Boltzmann equation in r2SCAN predicts that tetragonal sodium tetrahydroaluminate has a share of the lattice thermal conductivity that is tunnelling between modes in r2SCAN at 300 K of 11.45 %, a ratio of the best direction's lattice thermal conductivity to the worst's at 300 K by the Boltzmann equation in r2SCAN of 1.25, a lattice thermal conductivity in its worst direction at 300 K by the Boltzmann equation in r2SCAN of 2.48 W/(m K), a mean width of the phonons, as a share of their frequency, in r2SCAN at 300 K of 2.9 % and a mean lattice thermal conductivity at 300 K by the Boltzmann equation in r2SCAN of 2.90 W/(m K).
r2SCAN gives Ag3Au5 (Cmmm, orthorhombic) a magnetic moment of 0.00 μB/atom.
Boltzmann equation in r2SCAN gives ZnGaAsS (R3m, rhombohedral) a share of the lattice thermal conductivity that is tunnelling between modes at 300 K by the Boltzmann equation in r2SCAN of 0.54 %, a ratio of the best direction's lattice thermal conductivity to the worst's at 300 K by the Boltzmann equation in r2SCAN of 1.02, a lattice thermal conductivity in its worst direction at 300 K by the Boltzmann equation in r2SCAN of 20.00 W/(m K), a mean width of the phonons, as a share of their frequency, at 300 K by the Boltzmann equation in r2SCAN of 1.42 % and a mean lattice thermal conductivity in r2SCAN at 300 K of 20.3 W/(m K).
r2SCAN+rVV10 predicts that AgIn2AsTe2 (I-4m2, tetragonal) has a volume of 31.6 Å³/atom.
r2SCAN predicts that the (100) surface of InO (I4/mmm) has a surface energy of 0.77 J/m2.
r2SCAN+rVV10 with the gap of HSE06, with independent particles gives PbSnTe2 (P4/mmm, tetragonal) a film's extinction coefficient k at 248 nm of 2.03 and a film's refractive index n at 248 nm of 0.53.
a fit to the RPA's screening (on r2SCAN's bands) gives cristobalite-like GeSe2 (I-42d) an inverse range of the screening of 1.18 Å⁻¹.
r2SCAN, with independent particles predicts that Hf3CN2 (Immm, orthorhombic) has a film's extinction coefficient k at 365 nm of 0.69 and a film's refractive index n at 365 nm of 1.98.
r2SCAN predicts that BaRuGe (P4/nmm) has a magnetic moment of 0.00 μB/atom.
r2SCAN gives ordered Ga0.25Al0.75N (Pm, monoclinic) a lattice thermal conductivity in r2SCAN at 300 K in the best direction of 174.74 W/(m K).
r2SCAN gives Mn3Fe3Ga2 (P-6m2, hexagonal) a formation energy of -0.07 eV/atom.
r2SCAN+U with independent particles and HSE06's gap, at long wavelengths gives hexagonal FeInO3 (gap: HSE06, wavelength: 589, thickness: 200) a long-wave refractive index by independent particles of 2.11 and a long-wave birefringence by independent particles of 0.029.